DFT results

Formula  Symmetry  System  Method  Remark  Result
SnZrS4 (100) surface  P21  6.2 Å thick film  DFT (PBEsol)  -  theoretical lowest direct bandgap 1.496 eV
Ru2Mo  P63/mmc  -  WC  -  theoretical bandgap 0.0 eV
SnAgAu2  P4/mmm  neutral Au-site vacancy, vs. pure elements, 32 atoms/cell  PET-OMat-S (machine-learned potential)  -  formation energy 0.5 eV
Al2CuCoRh2Ti2  P-4m2  Ga at the Al position, substitution level 1/8  DFT (PBEsol)  -  unit-cell parameter a 4.221 Å; length of lattice vector c 5.988 Å; doped-site bond distance d_avg, averaged over the 8 nearest neighbours 2.601 Å; per-atom volume change ΔV/V0 -0.017 %
CuMnBiSe3  P21/m  -  HSE06 hybrid DFT  not the ground state  largest local spin magnetic moment μ_spin 4.544 μ_B
TlScTe2  R-3m  Sb at the Te position, substitution level 1/14  DFT (PBEsol)  -  theoretical HOMO-LUMO energy gap ΔEHL 0.000 eV
PtU (11-20) surface  R-3m  8.5 Å thick film  DFT (PBEsol)  -  total magnetic moment per atom 0.7 μ_B/atom
TaHf2SSe5  Cm  2D form, thickness of 2 layers  r2SCAN+D3(BJ)  doubtful  work function 5.0 eV
Ni9PtMn2  Cmmm  -  HSE12  -  N(E) within ~0.4 eV of EF 0.217 states/eV per atom; spin polarisation near the Fermi level -31.11 %; largest local spin magnetic moment μ_spin 3.971 μ_B
Zn3SSeTe (100) surface  Imm2  8.1 Å thick film  DFT (PBEsol)  -  theoretical lowest direct bandgap 1.538 eV
RhAsP  P21/c  -  HSE06 hybrid DFT  -  energy at which optical absorption first reaches 10 per micrometre 1.666 eV; reflectance R at λ = 589 nm 43.14 %; real refractive index (589 nm) 4.596; extinction coefficient at 589 nm 1.008; real refractive index (193 nm) 1.809; extinction coefficient at 193 nm 2.559
PtNaRbC6N6  P312  -  DFT (PBEsol)  -  volumetric mass density 2.565 g cm⁻³; average nearest-neighbor distance 1.433 Å; unit-cell parameter a 7.171 Å; length of lattice vector c 6.682 Å; average distance between Na and its 6 nearest neighbours 2.552 Å; average distance between Rb and its 6 nearest neighbours 2.939 Å